Calculated properties

CoAgInSb in Pmn21 was studied in TM, where its density of electronic states g(E) within roughly 0.2 eV on either side of the Fermi level equals 0.449 states/eV per atom.
Within r2SCAN-L, trizinc diantimonide in #12 (-1.2% biaxial strain parallel to (010)) is found to have a density of electronic states g(E) within roughly 0.2 eV on either side of the Fermi level of 0.036 states/eV per atom.
Within HSE06, CuNiSrZn in #160 is found to have a density of electronic states g(E) within roughly 0.2 eV on either side of the Fermi level of 0.374 states/eV per atom and a Fermi-surface average of v_F of 6.581 10⁵ m/s.
Within PBEsol+D3(BJ), CdPbSeTe in #123 is found to have a density of electronic states g(E) within roughly 0.2 eV on either side of the Fermi level of 0.165 states/eV per atom and a Fermi-surface average of v_F of 6.861 10⁵ m/s.